Relaxed structures from a DFT study of Ga on Ge's site next to a vacancy of Ge in Ge (Fd-3m)

They can include metastable forms and reference structures, such as a clean host or a free molecule. Learned potentials proposed many of the starting structures, and made any amorphous part.

A periodic cell (GaGe254, charge -2, net moment 1 μB), relaxed in r2SCAN:
255
Lattice="-11.352 11.352 11.352 11.352 -11.352 11.352 11.352 11.352 -11.352" pbc="T T T"
Ge 14.084 8.606 -8.553
Ge 8.607 14.085 -8.555
Ge 8.623 8.623 -8.431
Ge 10.217 10.215 -7.282
Ge 7.143 7.143 -7.11
Ge 12.751 7.144 -7.082
Ge 7.144 12.752 -7.083
Ge 8.514 5.69 -5.674
Ge 14.174 5.696 -5.687
Ge 5.69 8.515 -5.674
Ge 11.27 8.566 -5.718
Ge 8.567 11.271 -5.72
Ge 5.696 14.174 -5.687
Ge 12.771 4.266 -4.258
Ge 9.943 7.104 -4.262
Ge 15.604 7.092 -4.255
Ge 7.105 9.944 -4.263
Ge 12.748 9.882 -4.256
Ge 9.882 12.748 -4.256
Ge 4.265 12.771 -4.258
Ge 7.092 15.604 -4.255
Ge 11.349 11.349 -2.854
Ge 14.19 2.84 -2.839
Ge 19.867 2.834 -2.832
Ge 5.676 5.677 -2.841
Ge 11.345 5.676 -2.835
Ge 17.027 5.673 -2.838
Ge 8.509 8.509 -2.842
Ge 14.181 8.503 -2.827
Ge 5.676 11.345 -2.836
Ge 2.84 14.19 -2.84
Ge 8.502 14.182 -2.827
Ge 5.672 17.027 -2.838
Ge 2.833 19.868 -2.832
Ge 1.432 1.434 -1.414
Ge 12.774 1.417 -1.418
Ge 18.487 1.404 -1.385
Ge 15.616 4.248 -1.413
Ge 4.257 4.258 -1.428
Ge 9.934 4.252 -1.416
Ge 7.095 7.096 -1.419
Ge 12.772 7.08 -1.41
Ge 4.252 9.935 -1.417
Ge 9.932 9.932 -1.427
Ge 1.416 12.774 -1.418
Ge 7.08 12.772 -1.41
Ge 4.247 15.617 -1.413
Ge 1.403 18.487 -1.386
Ge 14.198 -0.001 0
Ge 5.679 2.833 -0.012
Ge 11.35 2.832 0.004
Ge 17.044 2.828 0.004
Ge 2.832 5.68 -0.012
Ge 8.511 5.672 0.001
Ge 14.193 5.664 0.007
Ge 5.672 8.511 0.001
Ge 11.349 8.513 -0.002
Ge 2.831 11.35 0.004
Ge 8.512 11.35 -0.002
Ge -0.001 14.199 0
Ge 5.664 14.193 0.007
Ge 2.828 17.044 0.004
Ge 19.951 0.037 0.071
Ge 0.035 19.95 0.07
Ge 7.078 -1.416 1.421
Ge 12.776 -1.42 1.418
Ge 18.504 -1.419 1.435
Ge 4.249 1.408 1.374
Ge 9.929 1.413 1.421
Ge 15.625 1.408 1.426
Ge 1.407 4.25 1.373
Ge 12.773 4.247 1.425
Ge 18.492 4.204 1.434
Ge 7.09 4.252 1.415
Ge -1.417 7.079 1.421
Ge 4.251 7.091 1.415
Ge 9.932 7.093 1.418
Ge 15.622 7.077 1.423
Ge 1.413 9.929 1.421
Ge 7.092 9.933 1.418
Ge 12.772 9.928 1.418
Ge 4.246 12.774 1.425
Ge 9.928 12.773 1.418
Ge 1.408 15.626 1.426
Ge 7.077 15.622 1.423
Ge -1.42 18.504 1.435
Ge 4.204 18.493 1.434
Ge 1.196 -1.136 1.588
Ge -1.132 1.195 1.589
Ge 8.505 -2.835 2.837
Ge 14.2 -2.834 2.837
Ge 5.648 0.001 2.835
Ge 11.352 -0.002 2.84
Ge 17.061 -0.002 2.84
Ge 2.796 2.798 2.77
Ge 8.506 2.832 2.839
Ge 14.198 2.83 2.838
Ge 0 5.649 2.835
Ge 17.052 5.648 2.835
Ge 5.66 5.661 2.837
Ge 11.351 5.672 2.839
Ge -2.836 8.506 2.837
Ge 2.832 8.506 2.839
Ge 8.507 8.508 2.838
Ge 14.195 8.505 2.837
Ge -0.002 11.352 2.84
Ge 5.671 11.351 2.839
Ge 11.35 11.351 2.838
Ge -2.835 14.2 2.837
Ge 2.829 14.199 2.838
Ge 8.505 14.196 2.837
Ge -0.002 17.062 2.84
Ge 5.647 17.052 2.835
Ge 4.24 -1.449 4.245
Ge -1.45 4.241 4.245
Ge 4.219 4.22 4.228
Ge 12.775 -4.252 4.252
Ge 9.928 -1.419 4.257
Ge 15.627 -1.415 4.253
Ge 7.08 1.411 4.252
Ge 12.774 1.419 4.26
Ga 1.486 1.487 4.345
Ge 15.619 4.247 4.26
Ge 9.928 4.253 4.257
Ge 1.41 7.081 4.252
Ge 7.083 7.084 4.255
Ge 12.77 7.092 4.258
Ge -1.419 9.929 4.257
Ge 4.252 9.929 4.257
Ge 9.928 9.929 4.258
Ge -4.253 12.775 4.252
Ge 1.418 12.775 4.26
Ge 7.091 12.771 4.258
Ge -1.416 15.627 4.253
Ge 4.247 15.619 4.26
Ge 14.191 -5.673 5.672
Ge 5.672 -2.847 5.669
Ge 11.351 -2.837 5.673
Ge 2.803 -0.07 5.663
Ge 8.506 0.001 5.676
Ge 14.198 -0.001 5.672
Ge -0.071 2.804 5.663
Ge 5.649 2.824 5.667
Ge 11.351 2.841 5.68
Ge 2.823 5.65 5.667
Ge -2.847 5.672 5.669
Ge 8.506 5.67 5.677
Ge 14.193 5.671 5.674
Ge 0 8.507 5.676
Ge 5.67 8.507 5.677
Ge 11.35 8.512 5.679
Ge -2.838 11.352 5.674
Ge 2.84 11.352 5.68
Ge 8.511 11.351 5.679
Ge -5.674 14.192 5.672
Ge -0.002 14.199 5.672
Ge 5.67 14.194 5.674
Ge 9.933 -4.258 7.093
Ge 15.613 -4.253 7.088
Ge 7.087 -1.425 7.093
Ge 12.773 -1.415 7.09
Ge 4.224 1.389 7.073
Ge 9.928 1.421 7.096
Ge 1.389 4.225 7.074
Ge 7.077 4.247 7.088
Ge 12.768 4.266 7.105
Ge -1.425 7.088 7.093
Ge 4.247 7.078 7.088
Ge 9.926 7.093 7.098
Ge 15.602 7.096 7.097
Ge -4.259 9.934 7.093
Ge 1.42 9.929 7.096
Ge 7.093 9.927 7.098
Ge 12.763 9.936 7.102
Ge -1.415 12.773 7.09
Ge 4.265 12.769 7.105
Ge 9.936 12.764 7.102
Ge -4.253 15.614 7.088
Ge 7.096 15.603 7.097
Ge 11.349 -5.681 8.512
Ge 8.511 -2.842 8.514
Ge 14.19 -2.835 8.508
Ge 5.666 -0.003 8.51
Ge 11.351 0 8.513
Ge 2.826 2.827 8.501
Ge 8.509 2.844 8.515
Ge -0.004 5.666 8.51
Ge 5.675 5.676 8.516
Ge 11.353 5.696 8.531
Ge -2.843 8.511 8.514
Ge 2.844 8.51 8.515
Ge 8.519 8.52 8.521
Ge -5.682 11.35 8.513
Ge 0 11.351 8.513
Ge 5.696 11.354 8.531
Ge -2.836 14.191 8.508
Ge 9.944 -7.111 9.936
Ge 7.099 -4.268 9.938
Ge 12.771 -4.253 9.921
Ge 4.254 -1.427 9.935
Ge 9.931 -1.422 9.933
Ge 1.41 1.411 9.928
Ge 7.089 1.42 9.93
Ge -1.428 4.255 9.935
Ge 4.25 4.25 9.923
Ge 9.927 4.271 9.939
Ge -4.268 7.099 9.938
Ge 1.419 7.089 9.93
Ge 7.097 7.098 9.935
Ge -7.112 9.945 9.937
Ge -1.422 9.932 9.933
Ge 4.271 9.928 9.939
Ge -4.254 12.771 9.922
Ge 9.93 9.932 9.955
Ge 11.314 -8.563 11.374
Ge 8.518 -5.697 11.354
Ge 5.678 -2.844 11.354
Ge 11.348 -2.845 11.352
Ge 2.837 0.001 11.351
Ge 8.512 0 11.351
Ge 0 2.838 11.351
Ge 5.677 2.845 11.352
Ge -2.845 5.679 11.354
Ge 2.845 5.678 11.352
Ge 8.528 5.704 11.368
Ge -5.698 8.519 11.354
Ge 0 8.512 11.351
Ge 5.704 8.529 11.369
Ge -8.565 11.317 11.375
Ge -2.846 11.349 11.352
Ge 7.097 -1.423 12.773
Ge 4.258 1.421 12.769
Ge 9.932 1.424 12.77
Ge 1.421 4.259 12.769
Ge 7.099 4.272 12.769
Ge -1.423 7.098 12.773
Ge 4.272 7.1 12.769
Ge 5.677 0 14.189
Ge 2.843 2.844 14.191
Ge 0 5.678 14.189
Ge 5.701 5.702 14.199
Ge 7.088 -4.259 15.609
Ge 4.253 -1.417 15.608
Ge 1.42 1.421 15.608
Ge -1.418 4.254 15.608
Ge 4.27 4.27 15.603
Ge -4.259 7.089 15.609
Ge 5.67 -2.838 17.027
Ge 2.834 -0.002 17.03
Ge -0.002 2.834 17.03
Ge -2.838 5.671 17.027
Ge 4.259 1.422 18.44
Ge 1.421 4.26 18.44
Ge 0.001 0.002 19.885
Ge 2.837 2.838 19.857
